Simulation summary

Within HSE06 on r²SCAN+rVV10 geometries, zinc blende AlN with Zn on 8.33% of the cation sites and Hf on 8.33% of the cation sites (stress-free, one quasi-random Al40Zn4Hf4N48 cell) (remark: not checked against measurements) is found to have a ΔE relative to wurtzite of 44.6 meV per formula unit.
Within DFT-r2SCAN, layered hexagonal (held flat) GaN with Mg on 8.33% of the cation sites and Hf on 8.33% of the cation sites (stress-free, one quasi-random Ga40Mg4Hf4N48 cell) (remark: not checked against measurements) is found to have a ΔE relative to wurtzite of 348.3 meV per formula unit.